an N vacancy with added F near the interface of Si3N4 on the polar faces of GaN, 3.4 Å into the amorphous Si3N4 from interface 1, the Ga face, (0001), of GaN against Si3N4 by TASK (remark: one site in one model; shallow levels aren't counted) → energetically favoured charge state with EF at the top of the GaN valence band 2 e, most stable defect charge when the Fermi energy is at the bottom of the GaN conduction band 0.00 e
a Ga vacancy near the interface of pseudomorphic Al0.25Ga0.75N on GaN(0001), 4.2 Å into the Al0.25Ga0.75N from interface 1, the Ga face, (0001), of GaN against Al0.25Ga0.75N, at a site bonded to 4 N by r²SCAN (remark: one site in one model; shallow levels aren't counted; the defect moves or rebonds away from this site) → energetically favoured charge state with EF at the top of the GaN valence band 3 e, most stable defect charge when the Fermi energy is at the bottom of the GaN conduction band -3 e